First-principles data

| Compound | Space group | Case | Method | Quadrupole coupling eQVzz/h of ¹⁴N [MHz] | Net spin on the atom (in its Voronoi cell) [electrons] |
|---|---|---|---|---|---|
| wurtzite AlN | P63mc | Zn on Al's site next to interstitial H, charge +1, spin 1/2, about Cs symmetry, nucleus: N with 4 Al at 1.89 to 1.91 Å, 2.98 Å from the atom with the most spin, mean of 2 alike | r2SCAN on HSE06 geometries | 0.33 | 0.049 |